Formula & Case & Functional & Remark & Result \\
\hline
amorphous gallium zinc oxide with an atomic Ga:Zn ratio of 1:1 & O atom (bonded to 1 Ga and 3 Zn; to 4 Zn without the defect; 2.68 Å from the defect) at an O vacancy holding one H (charge -1; as H on metal; the missing O was bonded to 1 Ga and 3 Zn; nearest metals Ga at 1.5 Å, Zn at 1.7 Å, Zn at 1.8 Å, Zn at 2.0 Å and Ga at 3.3 Å) & r²SCAN & not checked against measurements; a learned potential made the glass; metals trap two of the electrons, and in HSE06 such forms are almost never as stable as charge +1; without the cell's charged background, about 0.2 eV higher per unit of positive charge; with the core hole its sign may differ & initial-state chemical shift of the O 1s binding energy from its mean in the defect-free film -0.28 eV; O 1s BE shift (initial state only, same atom, defective minus pristine) -0.07 eV \\
Al substituting for Ti at the coincidence interface of C54 TiSi2(001) with Ru(0001) & substituting on the most open Ti site, one solute atom per 0.79 nm², matched at 1:3 surface cells, rotated by 29.9°, Ru strained by 2% and 1.4%, with a the shortest axis and c the longest & r²SCAN & not checked against measurements; an idealized interface, with no sites tried inside the Ru & ΔE$_{seg}$ from a substitutional site in bulk TiSi$_{2}$ (negative = attractive) -0.37 eV \\